Formula	Space group	System	Functional	Result
ordered Sc0.5Ga0.5N	R-3m	substitutional tin impurity at the gallium site, 1 in 7	DFT (PBE)	computed largest spacing between adjacent energy levels near the Fermi level 1.636 eV; computed energy separation between the highest filled and lowest empty states 0.000 eV
BaAgAs(11-20) surface	P63/mmc	9.0 Å film	PBE0@PBE	computed lowest direct bandgap 1.568 eV